Formula; Symmetry; System; Method; N(E) within ~0.4 eV of E_F [states/eV per atom]
CaMgAgGa; F-43m; Au substituting for Ag, 1 in 8; optPBE-vdW; 0.447